Simulation summary

When Sn₄SSe₂Te (R3m, no. 160) is calculated with DFT-HSE06, the formation energy from the elements is -0.34 eV/atom. When HgPbTe₂ (C2, no. 5) is calculated with MACE-MPA-0 (machine-learned potential), the formation energy from the elements is -0.21 eV/atom. We ran DFT-r2SCAN on SnTa₄C₂S (P6̄m2, no. 187) and found that its formation energy from the elements is -0.62 eV/atom. We ran DFT-r2SCAN on GaPt₄Mg₃ (P4/mmm, no. 123) and found that its formation energy from the elements is -0.84 eV/atom.